Task: estimate the r²SCAN+rVV10 result for the reaction O-[C3H9Si]* + AlMe2(OiPr) → O-AlMe(OiPr)* + [C3H9Si]Me (AlMe2(OiPr) = isopropoxodimethylaluminium) at a full inhibitor layer of (dimethylamino)trimethylsilane (bound by SiMe3(NMe2) + H* → SiC3H9* + C2H7N; 2.8 per nm²), less one molecule per cell, on amorphous SiO2 surface with an OH density of 4.1 nm⁻² (1.45 nm² surface unit cell) (remark: not checked against measurements; one patch of a glass that a learned potential made; the slab has a lower form).
Answer: TS energy relative to separated reactants 0.51 eV, Ea from the adsorbed state 1.62 eV, adsorbed-product state energy with respect to the isolated reactants -1.38 eV and energy of the separated products relative to the separated reactants -1.34 eV